First-principles data

Q: What does r2SCAN give for Al3Sc (space group Pm-3m, cubic) (L1_2 structure, uniaxial tension along [111], all other stress components relaxed)?
A: The stiffness of the softest long-wavelength acoustic wave (at 15% tensile strain) is 13.2 GPa.